First-principles data

1. LiAlSi2O6 (space group C2/c): HSE calculated minimum direct band gap 7.64 eV
2. baddeleyite-type titanium dioxide (space group P21/c, No. 14): HSE calculated minimum direct band gap 4.02 eV, ρ 4.61 g/cc [experiment: density 4.72 g/cm³ (akaogiite); TiO2 (anatase, I41/amd): smallest direct gap 3.5 eV]
3. lithium cyanamide (Li2CN2) (space group R-3, No. 148): HSE calculated minimum direct band gap 4.72 eV
4. Pt2ZrO6 (space group P42/mnm, No. 136): HSE calculated minimum direct band gap 2.31 eV